Simulation summary

pentatitanium trisilicide in P6₃/mcm, Ar interstitial, at 1 bar Ar, assuming no compound formation
functional: RPBE on rescaled r²SCAN geometries
remark: not checked against measurements
log₁₀ solubility of Ar (Ar/host atomic ratio) at 100 °C: -80.6
log₁₀ solubility of Ar (Ar/host atomic ratio) at 400 °C: -48.0
log₁₀ solubility of Ar (Ar/host atomic ratio) at 800 °C: -32.9

purple gold in Fm3̄m, Ar interstitial, at 1 bar Ar, assuming no compound formation
functional: r²SCAN
remark: not checked against measurements
log₁₀ solubility of Ar (Ar/host atomic ratio) at 100 °C: -94.5
log₁₀ solubility of Ar (Ar/host atomic ratio) at 400 °C: -55.1
log₁₀ solubility of Ar (Ar/host atomic ratio) at 800 °C: -36.8

ScAl in Pm-3m, interstitial Ar, under 1 bar of Ar, if no compound forms
functional: r²SCAN+rVV10 on rescaled r²SCAN geometries
remark: not checked against measurements
log₁₀ solubility of Ar (Ar/host atomic ratio) at 100 °C: -106.1
log₁₀ solubility of Ar (Ar/host atomic ratio) at 400 °C: -61.8
log₁₀ solubility of Ar (Ar/host atomic ratio) at 800 °C: -41.2